Simulation summary

When tetragonal MgNiPtS₄Zn (P4₂mc, No. 105) is calculated with r2SCAN+rVV10, the volumetric mass density is 5.08 g cm⁻³, the signed distance to the hull of all other phases (positive above) is 127 meV/atom and the E_coh per atom is 4.15 eV/atom. We ran r2SCAN on triclinic Mo₂SiZr₂ (P1̄, No. 2) and found that its volumetric mass density is 7.43 g cm⁻³, its signed distance to the hull of all other phases (positive above) is 100 meV/atom, its E_coh per atom is 5.88 eV/atom and its DOS at the Fermi level is 0.54 per eV per atom. We ran r2SCAN+rVV10 on triclinic Ni₂O(SO₄)₂·9H₂O (P1, No. 1) and found that its volumetric mass density is 2.40 g cm⁻³, its signed distance to the hull of all other phases (positive above) is 50 meV/atom and its E_coh per atom is 3.85 eV/atom. We ran r2SCAN on tetragonal AgGeSb₂ (I4̄2d, No. 122) and found that its volumetric mass density is 5.92 g cm⁻³, its E_coh per atom is 2.80 eV/atom and its DOS at the Fermi level is 0.407 per eV per atom. When orthorhombic Co₃NiU₄ (Pmm2, No. 25) is calculated with r2SCAN, the volumetric mass density is 14.49 g cm⁻³, the signed distance to the hull of all other phases (positive above) is 183 meV/atom, the E_coh per atom is 5.13 eV/atom and the DOS at the Fermi level is 0.97 per eV per atom. We ran r2SCAN on monoclinic Ba₂Ge₂Sr (Pm, No. 6) and found that its volumetric mass density is 4.81 g cm⁻³, its signed distance to the hull of all other phases (positive above) is 21 meV/atom, its E_coh per atom is 3.39 eV/atom and its DOS at the Fermi level is 0.11 per eV per atom. When rhombohedral CdMgO₆Se₂ (R3, No. 146) (no spin) is calculated with r2SCAN+U, the volumetric mass density is 5.07 g cm⁻³. We ran r2SCAN on hexagonal C₃MoN₃Ti₄V (P6₃mc, No. 186) and found that its volumetric mass density is 6.00 g cm⁻³, its signed distance to the hull of all other phases (positive above) is 33 meV/atom, its E_coh per atom is 6.77 eV/atom and its DOS at the Fermi level is 0.30 per eV per atom.